Density, by material and method

monoclinic TaS3 (P21/m)
- lab: 6.2 g/cm³ (monoclinic, X-ray diffraction)
- calculated, vdW-DF3-opt2: 6.16 g/cm³
- calculated, r2SCAN+rVV10: 6.14 g/cm³

Rh2S3 (Pbcn)
- lab: 6.4 g/cm³ (298 K)
- calculated, r2SCAN+rVV10: 6.43 g/cm³
- calculated, r2SCAN: 6.37 g/cm³

B2 CoAl (Pm-3m)
- lab: 6.04 g/cm³ (cubic, theoretical density)
- calculated, PBEsol: 6.344 g/cm³
- calculated, r2SCAN: 6.27 g/cm³
- calculated, LDA: 6.54 g/cm³

Tc2Al (I4/mmm)
- lab: 8.895 g/cm³ (X-ray)
- calculated, PBEsol: 8.966 g/cm³
- calculated, r2SCAN: 8.87 g/cm³

chalcopyrite ZnSnAs2 (I-42d)
- lab: 5.53 g/cm³ (298 K, pycnometry)
- lab: 5.533 g/cm³ (chalcopyrite, 298 K, X-ray)
- lab: 5.534 g/cm³ (chalcopyrite, X-ray)
- calculated, PBEsol: 5.526 g/cm³
- calculated, HSE06: 5.44 g/cm³
- calculated, r2SCAN: 5.48 g/cm³

α-quartz-type FePO4
- lab: 3.02 g/cm³ (α, trigonal)
- lab: 3.05 g/cm³ (α, trigonal, 298 K, average of several determinations, X-ray crystal structure)
- calculated, r2SCAN+U: 3.02 g/cm³
- calculated, r2SCAN: 3.01 g/cm³

Ti3V2O9 (C2/c)
- lab: 4.48 g/cm³ (schreyerite)
- calculated, r2SCAN+U: 4.45 g/cm³
- calculated, HSE06: 4.5 g/cm³

alpha-Ta2C
- lab: 15.05 g/cm³ (Mo2C type, x-ray)
- lab: 15.1 g/cm³ (298 K)
- lab: 15 g/cm³
- lab: 14.9 g/cm³ (X-ray density)
- calculated, PBEsol: 15.18 g/cm³
- calculated, r2SCAN: 14.99 g/cm³
- calculated, PBE: 14.81 g/cm³